formula & symmetry & system & theory & remark & ¹⁷O HFC principal value A$_{ii}$ (lowest in magnitude) [MHz] & intermediate-magnitude principal value of the ¹⁷O hyperfine tensor [MHz] & largest-magnitude principal value of the ¹⁷O hyperfine tensor [MHz] & core contribution to the ¹⁷O Fermi contact term [MHz] \\
\hline
alpha-quartz silicon(IV) oxide & - & Sn at the Si position next to P at the Si position, charge 0, spin 1/2, about C1 symmetry, nucleus: O with 1 Si at 1.59 Å and 1 Sn at 1.97 Å, 1.97 Å from the atom with the most spin & HSE06 hybrid DFT & - & -48.5 & -48.6 & -61.4 & 2.15 \\
monoclinic zirconium(IV) oxide & - & Ru at the Zr position, charge -3, spin 1/2, about C1 symmetry, nucleus: O with 3 Zr at 2.07 to 2.16 Å, 2.99 Å from the atom with the most spin & HSE06 hybrid DFT & this charge is never the stable one & -14.6 & -14.7 & -24.4 & 2.27 \\
β-gallium sesquioxide & C2/m & Mg at the Ga position next to Fe at the Ga position, charge 0, spin 2, on the Ga site with 6 O at a mean 2.00 Å and the Ga site with 6 O at a mean 2.00 Å, about C1 symmetry, nucleus: O with 1 Fe at 1.79 Å, 1 Ga at 1.88 Å and 1 Mg at 2.13 Å, 1.79 Å from the atom with the most spin & HSE06 hybrid DFT & - & 4.47 & -10.7 & -17.3 & 1.80 \\
anatase TiO2 & I41/amd & Co on Ti's site, charge +2, spin 3/2, about C1 symmetry, nucleus: O with 3 Ti at 1.91 to 2.00 Å, 4.19 Å from the atom with the most spin & HSE06 hybrid DFT & a lower, rearranged state exists & -0.40 & -0.43 & -5.63 & 1.36 \\
theta-aluminum(III) oxide & - & O vacancy defect next to Hf at the Al position, charge 0, spin 1/2, on the Al site with 6 O at a mean 1.93 Å and the O site with 3 Al at a mean 1.79 Å, about Cs symmetry, nucleus: O with 2 Al at 1.75 to 1.89 Å and 1 Hf at 2.07 Å, 2.07 Å from the atom with the most spin, mean of 2 alike & HSE06 hybrid DFT & - & 2.66 & 2.86 & -11.9 & 3.39 \\
ferroelectric orthorhombic hafnium(IV) oxide & - & Ti at the Hf position next to F at the O position, charge 0, spin 1/2, on the O site with 3 Hf at a mean 2.10 Å, about C1 symmetry, nucleus: O with 1 Ti at 2.09 Å and 3 Hf at 2.11 to 2.21 Å, 2.09 Å from the atom with the most spin & HSE06 hybrid DFT & the electron may be partly the host's own & -0.15 & 3.58 & 4.36 & -0.60 \\
B1 magnesium monoxide & - & Na at the Mg position next to N at the O position, charge +3, spin 1/2, about C1 symmetry, nucleus: O with 5 Mg at 2.02 to 2.14 Å and 1 Na at 2.27 Å, 2.47 Å from the atom with the most spin & HSE06 hybrid DFT & - & -1.88 & -2.14 & -36.9 & 9.41 \\
hafnium zirconate (HfZrO$_{4}$) & Pc & N at the O position next to Al at the Zr position, polar orthorhombic phase, Hf and Zr in alternate (001) planes, charge +3, spin 1/2, on the O site with 1 Hf and 2 Zr at a mean 2.11 Å, about C1 symmetry, nucleus: O with 1 N at 1.35 Å and 2 Hf at 2.22 to 2.30 Å, 1.35 Å from the atom with the most spin & HSE06 hybrid DFT & - & 8.80 & 10.7 & -57.3 & 16.1 \\
zircon-type hafnium(IV) silicate & - & Ti at the Hf position next to P at the Si position, charge -3, spin 1, about C1 symmetry, nucleus: O with 1 Si at 1.61 Å, 1 Hf at 2.06 Å and 1 Ti at 2.24 Å, 2.24 Å from the atom with the most spin & HSE06 hybrid DFT & - & -1.77 & -2.72 & -4.74 & 0.32 \\
wurtzite ZnO & P63mc & Rh on Zn's site, charge +1, spin 1, about C3v symmetry, nucleus: O with 3 Zn at 1.98 Å and 1 Rh at 2.08 Å, 2.08 Å from the atom with the most spin & HSE06 hybrid DFT & - & -0.18 & -0.18 & 3.19 & -1.65 \\
antiferrodistortive strontium titanium trioxide & - & Os at the Ti position, charge +1, spin 3/2, about C1 symmetry, nucleus: O with 1 Os at 1.93 Å, 1 Ti at 2.05 Å and 2 Sr at 2.66 to 2.76 Å, 1.93 Å from the atom with the most spin, mean of 2 alike & HSE06 hybrid DFT & some of the distortion may be the host's own & 5.85 & -7.25 & -7.59 & 6.34 \\
A-type lanthanum sesquioxide & - & La vacancy defect next to Ge at the La position, charge -1, spin 1/2, about C1 symmetry, nucleus: O with 1 Ge at 1.76 Å and 3 La at 2.56 to 2.95 Å, 2.66 Å from the atom with the most spin & HSE06 hybrid DFT & this charge is never the stable one & -3.75 & -3.87 & -45.9 & 11.9 \\
cubic yttrium sesquioxide & Ia-3 & O vacancy defect next to F at the O position, charge 0, spin 1/2, about C1 symmetry, nucleus: O with 4 Y at 2.22 to 2.32 Å, 4.41 Å from the atom with the most spin & HSE06 hybrid DFT & - & -8.24 & -8.49 & -13.8 & 1.19 \\
rutile GeO2 & P42/mnm & As on Ge's site next to F on O's site, charge +1, spin 1/2, about Cs symmetry, nucleus: O with 1 As at 1.78 Å and 2 Ge at 1.93 to 1.95 Å, 1.78 Å from the atom with the most spin & HSE06 hybrid DFT & this charge is never the stable one & -16.8 & -17.3 & -33.6 & 3.59 \\
indium gallium zinc oxide (InGaZnO$_{4}$) & P2/m & W at the In position, Ga and Zn ordered in rows, charge +2, spin 1/2, on the In site with 6 O at a mean 2.19 Å, about Ci symmetry, nucleus: O with 1 Ga at 2.03 Å, 1 W at 2.04 Å and 2 In at 2.29 to 2.30 Å, 2.04 Å from the atom with the most spin, mean of 2 alike & HSE06 hybrid DFT & sensitive to the k-mesh & 2.31 & 2.82 & -9.52 & 0.90 \\
bixbyite In2O3 & Ia-3 & Al on In's site next to Ga on In's site, charge +1, spin 1/2, on the In site with 6 O at a mean 2.18 Å and the In site with 6 O at a mean 2.19 Å, about C1 symmetry, nucleus: O with 1 Al at 2.05 Å, 1 Ga at 2.06 Å and 2 In at 2.30 to 2.36 Å, 2.53 Å from the atom with the most spin & HSE06 hybrid DFT & - & 2.15 & 2.38 & -55.0 & 16.5 \\